formula & symmetry & case & method & remark & result \\
\hline
Ni$_{2}$FeTaO$_{6}$ & R3, #146 & P-on-O substitution (site 1 of 2), substitution level 1/24 & r²SCAN & - & total magnetization of the cell 19 Bohr magnetons; largest atomic spin magnetic moment 3.945 Bohr magnetons \\
Sc2Ru3Co & R-3m & Au substituting for Co, 1 in 4 & BEEF-vdW & doubtful: it includes the strain energy of another functional's geometry & energy of substitution 0.23 eV \\